Q: What does PET-MAD-S 1.6 (machine-learned potential) give for Al₂Ga₅N₅AsP in Cm?
A: The polycrystalline longitudinal sound velocity is 7.032 km s⁻¹, the vt (polycrystal) is 3.991 km s⁻¹ and the elastic Debye temperature θD is 555.2 K.